Simulation summary

At the HSE06 level, Bi incorporated on the Y sublattice in scheelite-type YVO₄ (space group I4₁/a, #88) (12.5% Bi-doped) shows a lattice parameter a of 5.027 angstrom, a lattice constant c of 11.26 angstrom, an average distance from the dopant site to its 8 nearest neighbors of 2.429 angstrom and a relative change in volume per atom of 0.965 %.